In$_4$AuAg$_3$N$_4$I$_4$ [C2]
functional: PBE+D3(BJ)
formation energy: 0.08 eV/atom

Zr$_7$Sr$_2$O$_{16}$ [R$\bar{3}$], neutral oxygen vacancy defect (site 1 of 4), 25 atoms/cell
functional: GGA-PBEsol
mean outward shift of the defect site's first shell of neighbours: 0.045 Å
largest shift of a host atom: 0.096 Å